Computed values

MoCoGe (001) (Pnma), 13.9 Å slab; SCAN+rVV10; work function Φ 4.53 eV
2H-tungsten ditelluride, substitutional Ti impurity at the W site, dopant: Ti, 12.5%; DFT-PBEsol (remark: doubtful); net μ<sub>spin</sub> per cell 0.000 μ_B; largest single-site spin moment (m<sub>max</sub>) 0.000 μ_B
Ba2CdAsBi (Cmc21), (110) surface, 18.3 Å film; DFT-PBEsol; specific surface energy 0.66 J/m^2
Fr<sub>4</sub>ZnP<sub>2</sub> (R-3m), neutral Zn vacancy, calculated in a cell of 28 atoms; DFT-HSE06 (remark: doubtful: differences from other cells or methods may come from unequal k-meshes, smearings or other settings); largest single-site spin moment (m<sub>max</sub>) 0.758 μ_B
InAu<sub>2</sub>Sb (Pmma); DFT-PBEsol; average volume per atom 22.5 Å3/atom
ScRhAu<sub>2</sub> (100) (I4/mmm), 3.9 Å slab; HSE12 (remark: doubtful); D(E) averaged from about 0.2 eV below to about 0.2 eV above E<sub>F</sub> 0.257 states/eV per atom
Fe<sub>4</sub>Pt (110) (I4/m), 4.6 Å slab; DFT-r2SCAN; D(E) averaged from about 0.2 eV below to about 0.2 eV above E<sub>F</sub> 1.000 states/eV per atom; spin polarization around the Fermi energy -69.01 %; largest single-site spin moment (m<sub>max</sub>) 3.254 μ_B
Mg<sub>3</sub>MnO<sub>4</sub> (Cmmm), substitutional Al impurity at the Mn site, 1/8 substitution; N12 (remark: doubtful: the moment doesn't fit the electron count, so bands are partly filled on this k-mesh); net μ<sub>spin</sub> per cell 5.079 μ_B; largest single-site spin moment (m<sub>max</sub>) 4.269 μ_B
Cd2OSe (Cmc21), (110) surface, 10.8 Å film; DFT (LDA) (remark: doubtful: the cells may differ in a second way, such as a distortion that only some of them made, so their differences needn't come from the stated change); ionization energy 5.65 eV
Ti3NbCo8Al4 (Pm-3m); MACE-MPA-0 (machine-learned potential); average volume per atom 12.6 Å3/atom
ScNiAlN (100) (P4/nmm), 6.6 Å slab; r2SCAN+rVV10; D(E) averaged from about 0.2 eV below to about 0.2 eV above E<sub>F</sub> 0.473 states/eV per atom
PdSnSe<sub>4</sub> (C2/m), substitutional N impurity at the Se site (next to 2 Pd and 1 Sn), 1/24 substitution; DFT-r2SCAN; net μ<sub>spin</sub> per cell 1 μ_B; largest single-site spin moment (m<sub>max</sub>) 0.745 μ_B